HfSSe/GaSe (top/bottom) heterobilayer, AbbA CbA, HfSSe layer sequence Se-Hf-S from below, stacking written from the bottom layer up, anion sites capitalized, lattice mismatch fully accommodated by strain by DFT-LDA (remark: not checked against measurements) -> energy relative to AbbA BaC stacking -19.35 meV per unit cell, interlayer spacing between the facing atomic planes 2.944 Å, electrostatic potential step (vacuum above minus below) -33.2 mV, interlayer shear mode of rigid layers 16.9 cm-1, interlayer breathing mode of rigid layers 28.6 cm-1